Calculated properties

According to r2SCAN, Au2CdIn2Bi (R3m) has a net moment of 0.0 μB/atom.

According to r²SCAN+rVV10, ordered KI0.8Br0.2 (Immm) has a net moment of 0.0 μB/atom.

At the r2SCAN level, La3Pt3As2P (P-3m1) shows a net moment of 0.0 μB/atom.

At the r2SCAN level, LaB4C2 (I4/mmm) shows a net moment of 0.0 μB/atom.

At the r²SCAN+rVV10 level, Ba2HgSn (Fm-3m) shows a net moment of 0.0 μB/atom.

According to PBE, Ba2NdBiO6 (C2/m) (remark: 4f moments left out) has a net moment of 0.0 μB/atom.

According to r2SCAN, barium hexafluorohafnate (BaHfF6) (R-3) has a net moment of 0.0 μB/atom.

At the r2SCAN level, La2IrAu3Ga4 (P4mm) shows a net moment of 0.0 μB/atom.

At the PBEsol level, TcCoNi (Pnma) shows a net moment of 0.0 μB/atom.

According to r2SCAN, PbCu2O2 (P21/c) has a net moment of 0.0 μB/atom.

According to r2SCAN, RbFe2N2 (I4/mmm) has a net moment of 0.0 μB/atom.

According to HSEsol, LiGaGeS4 (I-4) has a net moment of 0.0 μB/atom.

According to r²SCAN+rVV10, CdV2O5Cl2 (P21/m) has a net moment of 0.0 μB/atom.

According to r2SCAN, ScCu4Si (F-43m) has a net moment of 0.0 μB/atom.

At the r²SCAN+rVV10 level, Co3Ni2Rh (P-62m) shows a net moment of 1.3 μB/atom.

At the r2SCAN level, Ba4InNbO8 (P4/nmm) shows a net moment of 0.0 μB/atom.

At the r2SCAN level, RbLuF4 (P-6) shows a net moment of 0.0 μB/atom.

At the PBE level, YScAl2O6 (Pmc21) shows a net moment of 0.0 μB/atom.

According to r²SCAN+U+rVV10, FeMoCl6 (R-3) has a net moment of 0.2 μB/atom.

According to r2SCAN, cadmium telluromolybdate (CdMoTeO6) (P-421m) has a net moment of 0.0 μB/atom.

According to PBE, NaHgOBr (Pmma) has a net moment of 0.0 μB/atom.

At the PBE level, potassium hexaiodoplatinate (K2PtI6) (P4/mnc) shows a net moment of 0.0 μB/atom.

According to r2SCAN, magnesium boron nitride (Mg3BN3) (P63/m) has a net moment of 0.0 μB/atom.

According to r²SCAN+rVV10, Cs2NaTcBr6 (Fm-3m) (remark: the magnetic order is undecided) has a net moment of 0.2 μB/atom.

At the PBE level, CsGaO2 (I-42d) shows a net moment of 0.0 μB/atom.

According to PBEsol, Sm2O3 (C2/m) (remark: 4f moments left out) has a net moment of 0.0 μB/atom.

According to r2SCAN, MgOsF6 (R-3) has a net moment of 0.2 μB/atom.

At the PBE level, AuScO2 (P63/mmc) shows a net moment of 0.0 μB/atom.

According to r2SCAN, Th2Pt2In (Cmmm) has a net moment of 0.0 μB/atom.

At the r2SCAN level, Sc3Os3Cu2Be (Imma) shows a net moment of 0.0 μB/atom.

At the r²SCAN+rVV10 level, KFeTeO6 (Imma) shows a net moment of 0.0 μB/atom.

At the r2SCAN level, MgAu3 (I4/mmm) shows a net moment of 0.0 μB/atom.